| formula | system | functional | remark | Fermi level, counted upwards from the conduction band minimum, at which the ion takes two electrons and parts into a neutral O vacancy and a distant ion (charge +1) [eV] |
|---|---|---|---|---|
| F on O's site in amorphous Ga-Zn oxide (Ga:Zn = 1:2) | at an O site originally bonded to Ga at 1.92 Å, Zn at 1.96 Å, Zn at 1.99 Å, Zn at 2.09 Å | DD-PBE0 | a learned potential made the glass; not checked against measurements; one site in one model; includes a lasting rearrangement of the glass | -0.53 |
| fluorine incorporated in place of oxygen in an amorphous Ga-Zn-O network (Ga-to-Zn ratio of 1 to 1) | parent site O, CN = 4: Ga (1.91 Å), Zn (1.98, 2.00, 2.02 Å) | HSE06 (relaxed in HSE06) | a learned potential made the glass; not checked against measurements; one site in one model | 0.74 |
| fluorine incorporated in place of oxygen in an amorphous In-Zn-O network (In-to-Zn ratio of 1 to 2) | at an O site with original bond lengths of 1.92, 1.99 and 2.06 Å (Zn–O) and 2.28 Å (In–O) | DFT-r2SCAN | a learned potential made the glass; not checked against measurements; one site in one model; includes a lasting rearrangement of the glass | 1.02 |
| F_O in low-density a-InGaZnO$_{4}$ (5.53 g/cm³) | oxygen site, original nearest neighbors: Ga 1.81 Å, Zn 1.92 Å, In 2.13 Å | DD-PBE0 | a learned potential made the glass; not checked against measurements; one site in one model | -0.30 |
| chlorine incorporated in place of oxygen in an amorphous In-Ga-O network (In-to-Ga ratio of 1 to 2) | O site originally coordinated by four Ga atoms at 1.88, 1.94, 2.03 and 2.07 Å | HSE06 (relaxed in HSE06) | a learned potential made the glass; not checked against measurements; one site in one model; includes a lasting rearrangement of the glass | 0.06 |
| F on O's site in amorphous In-Ga-Zn oxide (In:Ga:Zn = 1:4:1) | at an O site originally bonded to Ga at 1.81 Å, Ga at 1.91 Å, In at 2.12 Å | DFT-HSE06 | a learned potential made the glass; not checked against measurements; one site in one model | 0.61 |
| F_O in amorphous In-Ga-Zn-O (In:Ga:Zn = 1:1:2) | in place of an O atom that had two Ga neighbors at 1.84 and 1.88 Å and one Zn neighbor at 1.97 Å | HSE06 (relaxed in HSE06) | a learned potential made the glass; not checked against measurements; one site in one model; includes a lasting rearrangement of the glass | 0.55 |
| fluorine incorporated in place of oxygen in an amorphous In-Zn-O network (In-to-Zn ratio of 1 to 1) | at an O site with original bond lengths of 1.97, 1.98 and 2.02 Å (Zn–O) and 2.21 Å (In–O) | DD-PBE0 | a learned potential made the glass; not checked against measurements; one site in one model | 0.96 |
| F_O in amorphous In-Ga-Zn-O (In:Ga:Zn = 5:1:6) | O site, defect-free cell: d(O–Zn) = 2.02, 2.24 Å, d(O–In) = 2.14, 2.36 Å | DFT-HSE06 | a learned potential made the glass; not checked against measurements; one site in one model | 0.67 |
| F_O in amorphous In-Ga-Zn-O (In:Ga:Zn = 5:1:3) | O site originally coordinated by Ga (1.85 Å) and two Zn (1.94 and 1.95 Å) | DD-PBE0 | a learned potential made the glass; not checked against measurements; one site in one model; a lower form exists | 0.77 |